Within vdW-DF-cx, a film, in (110) orientation, of AlLaGe (about 8 Å thick, with In for the outermost Al) is found to have a work function of 3.43 eV. A neutral V_Bi center (6-fold site) in rhombohedral Bi2Rh3S2 (space group #166) (28-atom cell, from the pure elements) was studied in PET-OMat-S (machine-learned potential), where its formation energy equals 1.30 eV.